DFT results

Na5HCl4 (space group I4/mmm) by PET-MAD-S 1.6 (machine-learned potential) => Hill shear modulus 16.74 GPa, E_VRH 41.47 GPa, second-order elastic constant C11 48.14 GPa, second-order elastic constant C12 21.27 GPa, second-order elastic constant C13 11.37 GPa, second-order elastic constant C33 54.06 GPa
Ru6Pt6CuNi3 (space group Fmm2) by SevenNet-l3i5 (machine-learned potential) => Hill shear modulus 61.90 GPa, E_VRH 171.8 GPa, Poisson's ratio (Voigt–Reuss–Hill average) 0.388, longitudinal acoustic velocity (polycrystalline average) 4.735 km s⁻¹, transverse elastic wave velocity in the polycrystal 2.027 km s⁻¹, θ_D from elastic constants 283.7 K
NaMnAsO4 (space group I-4) by GGA-PBEsol => Hill shear modulus 14.94 GPa, E_VRH 39.40 GPa, second-order elastic constant C11 56.13 GPa, second-order elastic constant C12 32.55 GPa, second-order elastic constant C13 29.47 GPa, second-order elastic constant C33 38.88 GPa
Al5As4Sb (space group I-4) by PET-OMAD-S (machine-learned potential) => Hill shear modulus 35.23 GPa, E_VRH 89.07 GPa, second-order elastic constant C11 102.6 GPa, second-order elastic constant C12 39.10 GPa, second-order elastic constant C13 47.32 GPa, second-order elastic constant C33 94.08 GPa
Li2Lu2Pd2SiGe (space group R3m) by PET-OMat-S (machine-learned potential) => Hill shear modulus 42.22 GPa, E_VRH 110.6 GPa, second-order elastic constant C11 165.0 GPa, second-order elastic constant C12 68.97 GPa, second-order elastic constant C13 56.89 GPa, second-order elastic constant C33 176.8 GPa
Y2Ni5Si2 (space group P4/mmm) by SevenNet-l3i5 (machine-learned potential) => Hill shear modulus 30.15 GPa, E_VRH 83.41 GPa, second-order elastic constant C11 157.1 GPa, second-order elastic constant C12 85.57 GPa, second-order elastic constant C13 110.3 GPa, second-order elastic constant C33 150.9 GPa
RbLiCrO4 (space group P63) by PET-OMat-S (machine-learned potential) => Hill shear modulus 14.03 GPa, E_VRH 35.91 GPa, second-order elastic constant C11 43.62 GPa, second-order elastic constant C12 16.41 GPa, second-order elastic constant C13 17.79 GPa, second-order elastic constant C33 55.89 GPa
Zr2I5F (space group Amm2) by r2SCAN+D3(BJ) => Hill shear modulus 6.92 GPa, E_VRH 17.14 GPa, Poisson's ratio (Voigt–Reuss–Hill average) 0.239
Ag4CuAuNb2Te8 (space group I-4m2) by PET-OMat-S (machine-learned potential) => Hill shear modulus 10.45 GPa, E_VRH 26.81 GPa, second-order elastic constant C11 29.85 GPa, second-order elastic constant C12 16.14 GPa, second-order elastic constant C13 11.96 GPa, second-order elastic constant C33 47.16 GPa
Lu6TeO12 (space group R-3) by SevenNet-l3i5 (machine-learned potential) => Hill shear modulus 75.47 GPa, E_VRH 195.3 GPa, second-order elastic constant C11 251.8 GPa, second-order elastic constant C12 120.4 GPa, second-order elastic constant C13 99.76 GPa, second-order elastic constant C33 276.5 GPa
KTaF6 (space group P42/mcm) by r2SCAN meta-GGA => Hill shear modulus 3.92 GPa, E_VRH 11.11 GPa, second-order elastic constant C11 31.69 GPa, second-order elastic constant C12 21.62 GPa, second-order elastic constant C13 16.35 GPa
LiSb3O4Br2 (space group Amm2), in the unit cell of LiSb3O4Cl2 by r2SCAN meta-GGA => Hill shear modulus 35.46 GPa, E_VRH 91.86 GPa, Poisson's ratio (Voigt–Reuss–Hill average) 0.295, longitudinal acoustic velocity (polycrystalline average) 4.516 km s⁻¹, transverse elastic wave velocity in the polycrystal 2.434 km s⁻¹
PbGa2 (space group I4/mmm) by PET-OMat-S (machine-learned potential) => Hill shear modulus 9.75 GPa, E_VRH 26.78 GPa, second-order elastic constant C11 48.18 GPa, second-order elastic constant C12 32.70 GPa, second-order elastic constant C13 27.85 GPa, second-order elastic constant C33 43.59 GPa
ZnPdAg3 (space group Cm) by PET-MAD-S 1.6 (machine-learned potential) => Hill shear modulus 31.11 GPa, E_VRH 84.58 GPa, Poisson's ratio (Voigt–Reuss–Hill average) 0.359, longitudinal acoustic velocity (polycrystalline average) 3.732 km s⁻¹, transverse elastic wave velocity in the polycrystal 1.749 km s⁻¹, θ_D from elastic constants 231.8 K
EuAu3Ga (space group I4mm) by MACE-MPA-0 (machine-learned potential) (remark: doubtful: it relaxed to a cell whose proportions differ from the given one's by over 8%) => Hill shear modulus 5.47 GPa, E_VRH 15.97 GPa, second-order elastic constant C11 76.33 GPa, second-order elastic constant C12 54.90 GPa, second-order elastic constant C13 74.26 GPa, second-order elastic constant C33 101.2 GPa
Ag12AuIn3 (space group P4/mmm) by SevenNet-l3i5 (machine-learned potential) => Hill shear modulus 10.72 GPa, E_VRH 30.83 GPa, second-order elastic constant C11 97.33 GPa, second-order elastic constant C12 74.52 GPa, second-order elastic constant C13 76.18 GPa, second-order elastic constant C33 97.71 GPa
Ba2WTiO6 (space group Fm-3m) by PET-OMat-S (machine-learned potential) => Hill shear modulus 56.44 GPa, E_VRH 151.2 GPa, Poisson's ratio (Voigt–Reuss–Hill average) 0.340, longitudinal acoustic velocity (polycrystalline average) 5.652 km s⁻¹, transverse elastic wave velocity in the polycrystal 2.783 km s⁻¹, θ_D from elastic constants 388.6 K
CaH2 (space group P4/nmm) by r2SCAN meta-GGA => Hill shear modulus 33.22 GPa, E_VRH 80.08 GPa, Poisson's ratio (Voigt–Reuss–Hill average) 0.205, longitudinal acoustic velocity (polycrystalline average) 6.822 km s⁻¹, transverse elastic wave velocity in the polycrystal 4.154 km s⁻¹, θ_D from elastic constants 595.0 K
IrNi4Ag3 (space group P3m1) by PET-OMat-S (machine-learned potential) => Hill shear modulus 46.58 GPa, E_VRH 126.8 GPa, second-order elastic constant C11 249.2 GPa, second-order elastic constant C12 136.1 GPa, second-order elastic constant C13 95.92 GPa, second-order elastic constant C33 223.8 GPa
Ti4Pt2Si3Ge (space group Amm2) by MACE-MPA-0 (machine-learned potential) => Hill shear modulus 77.12 GPa, E_VRH 198.2 GPa, Poisson's ratio (Voigt–Reuss–Hill average) 0.285, longitudinal acoustic velocity (polycrystalline average) 5.593 km s⁻¹, transverse elastic wave velocity in the polycrystal 3.065 km s⁻¹, θ_D from elastic constants 413.1 K
PbO (space group Fm-3m), in the unit cell of BaO by GGA-PBEsol => Hill shear modulus 21.33 GPa, E_VRH 53.64 GPa, second-order elastic constant C11 50.75 GPa, second-order elastic constant C12 29.90 GPa, second-order elastic constant C44 34.32 GPa, Poisson's ratio (Voigt–Reuss–Hill average) 0.257
YbI2 (space group Pnma) by r2SCAN meta-GGA => Hill shear modulus 10.22 GPa, E_VRH 25.95 GPa, Poisson's ratio (Voigt–Reuss–Hill average) 0.270, longitudinal acoustic velocity (polycrystalline average) 2.298 km s⁻¹, transverse elastic wave velocity in the polycrystal 1.290 km s⁻¹
CsNdO2 (space group R-3m) by SevenNet-l3i5 (machine-learned potential) => Hill shear modulus 35.36 GPa, E_VRH 90.96 GPa, second-order elastic constant C11 153.8 GPa, second-order elastic constant C12 53.38 GPa, second-order elastic constant C13 29.43 GPa, second-order elastic constant C33 117.5 GPa
IrPTe (space group Pmn21) by GGA-PBEsol => Hill shear modulus 91.44 GPa, E_VRH 231.4 GPa, Poisson's ratio (Voigt–Reuss–Hill average) 0.265, longitudinal acoustic velocity (polycrystalline average) 5.286 km s⁻¹, transverse elastic wave velocity in the polycrystal 2.988 km s⁻¹
Ba2IrRhAs2F2 (space group P-4m2) by PET-MAD-S 1.6 (machine-learned potential) => Hill shear modulus 31.89 GPa, E_VRH 82.74 GPa, second-order elastic constant C11 123.9 GPa, second-order elastic constant C12 40.53 GPa, second-order elastic constant C13 51.48 GPa, second-order elastic constant C33 83.60 GPa
Os4Ni5 (space group I4/mmm) by PET-OMat-S (machine-learned potential) => Hill shear modulus 120.8 GPa, E_VRH 314.5 GPa, second-order elastic constant C11 448.4 GPa, second-order elastic constant C12 121.1 GPa, second-order elastic constant C13 209.2 GPa, second-order elastic constant C33 415.5 GPa
AlTeF (space group P-1) by r2SCAN+D3(BJ) => Hill shear modulus 14.44 GPa, E_VRH 35.86 GPa, Poisson's ratio (Voigt–Reuss–Hill average) 0.241
V4Al (space group Fmmm) by PET-OMat-S (machine-learned potential) => Hill shear modulus 32.16 GPa, E_VRH 90.24 GPa, Poisson's ratio (Voigt–Reuss–Hill average) 0.403, longitudinal acoustic velocity (polycrystalline average) 5.979 km s⁻¹, transverse elastic wave velocity in the polycrystal 2.410 km s⁻¹, θ_D from elastic constants 338.4 K
TaAu2 (space group Immm) by PET-OMat-S (machine-learned potential) => Hill shear modulus 50.17 GPa, E_VRH 138.2 GPa, Poisson's ratio (Voigt–Reuss–Hill average) 0.377, longitudinal acoustic velocity (polycrystalline average) 3.736 km s⁻¹, transverse elastic wave velocity in the polycrystal 1.659 km s⁻¹, θ_D from elastic constants 214.9 K
K4Co7O16 (space group P21) by r2SCAN meta-GGA => Hill shear modulus 31.65 GPa, E_VRH 83.83 GPa, maximum local spin moment 2.719 Bohr magnetons, Poisson's ratio (Voigt–Reuss–Hill average) 0.324, longitudinal acoustic velocity (polycrystalline average) 5.441 km s⁻¹, transverse elastic wave velocity in the polycrystal 2.775 km s⁻¹
Rb2CdTiO4 (space group I-4) by r2SCAN meta-GGA => Hill shear modulus 14.69 GPa, E_VRH 39.96 GPa, second-order elastic constant C11 102.8 GPa, second-order elastic constant C12 32.08 GPa, second-order elastic constant C13 43.21 GPa
In7As5Sb2 (space group R3m) by PET-OMAD-S+D3(BJ) (machine-learned potential) => Hill shear modulus 22.65 GPa, E_VRH 59.72 GPa, second-order elastic constant C11 88.71 GPa, second-order elastic constant C12 38.84 GPa, second-order elastic constant C13 34.93 GPa, second-order elastic constant C33 98.99 GPa